{"compound": "As1 F3 I1 Rb1", "space_group": "P-1, no. 2", "method": "r2SCAN", "hole mass (at 19° from [1−10]) [m_e]": 2.3, "hole mass (at 12° from [110]) [m_e]": 11, "hole mass (at 10° from the normal to the ab plane) [m_e]": 40}
{"compound": "Cl8 Ga2 In1 Na1", "space_group": "P-3, no. 147", "method": "r²SCAN+rVV10", "hole mass (in the ab plane) [m_e]": 4.3, "hole mass (along c) [m_e]": 9.8}
{"compound": "Cs2 La1 Se4 Y1", "space_group": "P2/m, no. 10", "method": "r²SCAN+rVV10", "hole mass (at 4° from a) [m_e]": 0.62, "hole mass (along b) [m_e]": 0.80, "hole mass (at 4° from the normal to the ab plane) [m_e]": 3.7}
{"compound": "Al2 O9 Pb2 Si2", "space_group": "Pbcn, no. 60", "method": "r2SCAN", "hole mass (along b) [m_e]": 2.4, "hole mass (along c) [m_e]": 3.5, "hole mass (along a) [m_e]": 5.3}